First-principles data

Within PET-MAD-S 1.6 (machine-learned potential), Mg7SeSTe5 in Cm is found to have a lowest zone-center optical phonon frequency (negative if imaginary) of 39.93 1/cm.
β-tungsten silicide ((0001)-plane biaxial strain: -3.6%, cell clamped out of plane) was studied in DFT-PBE, where its lowest zone-center optical phonon frequency (negative if imaginary) equals 158.7 1/cm.
Within EAM (force field), rhombohedral Pd2Fe3 in R-3m is found to have a lowest zone-center optical phonon frequency (negative if imaginary) of 56.24 1/cm.
Within GFN1-xTB (tight binding), orthorhombic ordered Ge0.125Si0.875 in Pmm2 (under +3% shear between [100] and [010]) is found to have a lowest zone-center optical phonon frequency (negative if imaginary) of 92.38 1/cm.
tetragonal MnFe2Co9 in P4/mmm was studied in MEAM (force field), where its lowest zone-center optical phonon frequency (negative if imaginary) equals 101.9 1/cm.
A sheet of BN (+1% biaxial strain in its plane) was studied in DFT-PBE, where its lowest zone-center optical phonon frequency (negative if imaginary) equals 803.4 1/cm.
trigonal Al6P5As in P3m1 was studied in DFT-PBEsol, where its lowest zone-center optical phonon frequency (negative if imaginary) equals 54.28 1/cm and its ε∞ (isotropic average) equals 8.516.
Within PET-OMAD-S (machine-learned potential), Hf2NbMoN4 in P-6m2 is found to have a lowest zone-center optical phonon frequency (negative if imaginary) of 82.79 1/cm.